DFT results

At the DFT-HSE06 level, intermetallic Mg3PtZn2 [P4/mmm] (on the lattice of Mg3PtAu2) shows a density of states within about 0.2 eV of the Fermi energy of 0.229 states/eV per atom.
According to RS-DDH, intermetallic KAu [Fm-3m] has a calculated direct band gap of 3.464 eV.
At the rev-vdW-DF2 level, rock-salt InSe [Fm-3m] (remark: without LO-TO splitting) shows a highest optical phonon frequency at Γ of 96 cm⁻¹. In the lab, InSe (γ (3R), R3m) shows a highest zone-centre phonon of 225 cm⁻¹ (single crystal, A1 nonpolar mode, Raman scattering).
At the HSE03 level, strontium tin silver nitride (Sr2SnAgN) [P4/mmm] shows a volume of 24.9 Å³/atom.